Simulation summary

Within HSE, L12 GeNi3 is found to have a bulk modulus in HSE06 of 212 GPa, a shear modulus in HSE06 of 92 GPa and a Young's modulus in HSE06 of 241 GPa.